Calculated properties

Compound	System	Functional	Remark	¹²¹Sb isotropic hyperfine parameter a [MHz]	Anisotropic ¹²¹Sb hyperfine constant b (A∥ = a + 2b) [MHz]
Si (elemental silicon)	Pt_{Si}–Sb_{Si} center, charge 0, spin 1/2, about Cs symmetry, nucleus: Sb with 3 Si at 2.52 to 2.53 Å and 1 Pt at 2.55 Å, part of the defect, 2.55 Å from the atom with the most spin	HSE06 hybrid DFT	the isotropic part lacks core polarization	-86.2	-2.20